the study of a defect in HSE06 (on r²SCAN's structures) run on monoclinic gallium oxide, point defect Mn_Ga finished: defect's donor level by HSE06, below the conduction-band bottom = 2.84 eV, defect's acceptor level by HSE06, above the valence-band top = 2.91 eV, defect's deepest level by HSE06, from the nearer band edge = 1.34 eV